Computed values

Ag2InSbSe4 (space group Fmmm); r2SCAN; D(E) averaged from about 0.4 eV below to about 0.4 eV above E_F 0.403 states/eV per atom; energy relative to the I4̄m2 ordering 53.37 meV/atom